Computed values

With r2SCAN meta-GGA, we obtain for the (H$_{i}$–N$_{O}$) defect complex in bixbyite Y$_2$O$_3$ (charge 0) a Bader charge of one Y atom 2.3 Å from the defect center of 2.16 e, an Y Bader charge (mean of 2 atoms, 2.4 Å from defect centre) of 2.18 e, a Bader charge of one O atom 2.6 Å from the defect center of -1.47 e, a Bader charge of one O atom 2.9 Å from the defect center of -1.47 e, a Bader charge of one Y atom 2.9 Å from the defect center of 2.20 e and a Bader charge of one O atom 3.0 Å from the defect center of -1.47 e.

With r2SCAN meta-GGA, we obtain for (111) cleavage through a layer of substitutional Y on Al sites in Al (Fm$\bar{3}$m) (3.63 Y per nm² or 1 per 4 primitive cells of the plane, neutral cell, cut between atomic planes 2.30 Å apart, with Y on the relaxed surface after cleaving) a net Bader charge of yttrium of 1.28 e, a d$_{min}$(Y-Al) of 2.899 Å and a z(Y) − z(topmost host atom) of 0.67 Å.